Calculated properties

B on the Si site near the interface of SiO$_{2}$ on Si$_{3}$N$_{4}$, 0.8 Å from interface 2 in a-SiO$_{2}$, coordinated by 1 N and 3 O
functional: DFT-HSE06
remark: one site in one model; one charge is only metastable; this method missed its lab check
(+1/0) charge transition level above the VBM of amorphous Si$_{3}$N$_{4}$: -0.57 eV
E$_{C}$ − E$_{t}$ (+1/0, a-Si$_{3}$N$_{4}$): 5.02 eV
(+1/0) charge transition level above the VBM of amorphous SiO$_{2}$: 1.76 eV
E$_{C}$ − E$_{t}$ (+1/0, a-SiO$_{2}$): 5.71 eV

nitrogen vacancy (V_N) close to the interface between amorphous Al$_{2}$O$_{3}$ and amorphous Si$_{3}$N$_{4}$, 4.1 Å from interface 2 in a-Si$_{3}$N$_{4}$, coordinated by 2 Si
functional: DFT-r2SCAN
remark: one site in one model; one charge is only metastable; the glass itself may hold the carrier; its rebonding leaves an atom further out short of a bond; the same calculation in HSE06 missed its lab check
(+2/+1) charge transition level above the VBM of amorphous Si$_{3}$N$_{4}$: -0.47 eV

N-vacancy defect near the interface between Si$_{3}$N$_{4}$ and GaN(1-100), 5.2 Å from interface 2 in a-Si$_{3}$N$_{4}$, coordinated by 3 Si
functional: DFT-HSE06
remark: one site in one model; a metastable level; its rebonding leaves an atom further out short of a bond; this method missed its lab check
(+2/+1) charge transition level above the VBM of amorphous Si$_{3}$N$_{4}$: 1.33 eV
E$_{C}$ − E$_{t}$ (+2/+1, a-Si$_{3}$N$_{4}$): 3.11 eV